Computed values

compound	symmetry	method	result	measured
monoclinic TlPuO₄	P2₁/c	r2SCAN+U	largest on-site spin moment (sphere-integrated) 1.00 Bohr magnetons; mean spin splitting ⟨ΔEs⟩ of the filled bands (topmost 1 eV) 0.032 eV; mean spin splitting ⟨ΔEs⟩ of the empty bands (lowest 1 eV) 0.024 eV; total energy of the lowest non-AM ordering minus that of the lowest AM ordering -0.2 meV per magnetic atom	-
monoclinic BaMn(PO₄)F₂	P2₁/c	r2SCAN+U	largest on-site spin moment (sphere-integrated) 3.33 Bohr magnetons; total energy of the lowest non-AM ordering minus that of the lowest AM ordering -1.7 meV per magnetic atom	-
tetragonal VPt₂Zn	I4/mmm	DFT-r2SCAN	largest on-site spin moment (sphere-integrated) 1.82 Bohr magnetons	-
triclinic Ca₂AgTeO₆	P1	DFT-r2SCAN	largest on-site spin moment (sphere-integrated) 0.43 Bohr magnetons	-
triclinic Mn₂CrSe₄	P1	DFT-r2SCAN	largest on-site spin moment (sphere-integrated) 3.81 Bohr magnetons	-
tetragonal SrFe₂P₂	I4/mmm	DFT-r2SCAN	largest on-site spin moment (sphere-integrated) 2.43 Bohr magnetons	-
monoclinic K₂Co(HPO₃)₂·2H₂O	C2/m	r2SCAN+U	largest on-site spin moment (sphere-integrated) 2.64 Bohr magnetons	-
Ce2In5Cl12	C2/m	r2SCAN+U	largest on-site spin moment (sphere-integrated) 0.99 Bohr magnetons	-
CuPdPt2O6	Cmmm	r2SCAN+U	largest on-site spin moment (sphere-integrated) 0.69 Bohr magnetons	-
monoclinic copper(II) oxide (CuO)	C2/m	r2SCAN+U	largest on-site spin moment (sphere-integrated) 0.66 Bohr magnetons	CuO (C2/c): ordered moment = 0.65 μB (for Cu)
monoclinic CaCuF₅	C2/c	DFT-r2SCAN	largest on-site spin moment (sphere-integrated) 1.19 Bohr magnetons; total energy of the lowest non-AM ordering minus that of the lowest AM ordering -1.8 meV per magnetic atom	-
trigonal LuCrPoO₆	P3̄1c	DFT-r2SCAN	largest on-site spin moment (sphere-integrated) 2.09 Bohr magnetons	-